First-principles data

rubidium strontium lead bromide (Rb₂SrPbBr₆) (space group P2₁/c, no. 14) by r²SCAN+rVV10 → volume 37.1 Å³/atom
CsK2HgF6 (space group P21/c) by r2SCAN → volume 20.3 Å³/atom
magnesium platinum silicide (MgPt₃Si₂) (space group C2/m, no. 12) by r2SCAN → volume 16.0 Å³/atom
intermetallic YSc₂Zr (space group Amm2, no. 38) by r2SCAN → volume 26.0 Å³/atom
Tl3I2Br (space group Immm) by r²SCAN+rVV10 → volume 40.0 Å³/atom
Rb₂RhCl₂F₄ (space group I4/mmm, no. 139) by r2SCAN → volume 20.8 Å³/atom
holmium iron germanide (HoFe₂Ge₂) (space group I4/mmm, no. 139) by r2SCAN → volume 16.5 Å³/atom
intermetallic V₅Mn₄Ga (space group P4/mmm, no. 123) by r2SCAN → volume 13.6 Å³/atom
Rb2CrO3 (space group C2/c) by r²SCAN+U → volume 17.0 Å³/atom
yttrium scandium zirconium antimonide (YScZr₂Sb₂) (space group I4mm, no. 107) by r2SCAN → volume 24.3 Å³/atom
cesium cerium copper bromide (Cs₃CeCu₂Br₉) (space group P3̄m1, no. 164) by r²SCAN+rVV10 → volume 31.8 Å³/atom
intermetallic NbCo₆Al₅ (space group Cmmm, no. 65) by r2SCAN → volume 12.0 Å³/atom
intermetallic Ca₂Ir₃PtSn₄ (space group P4̄m2, no. 115) by r2SCAN → volume 21.5 Å³/atom
KCo2PdBr8 (space group P-1) by r²SCAN+U+rVV10 → volume 28.3 Å³/atom
KEu2F8 (space group C2/m) by r2SCAN → volume 14.5 Å³/atom
ordered Mg₀.₂₅Zn₀.₇₅ (space group Pmmn, no. 59) by r2SCAN → volume 16.1 Å³/atom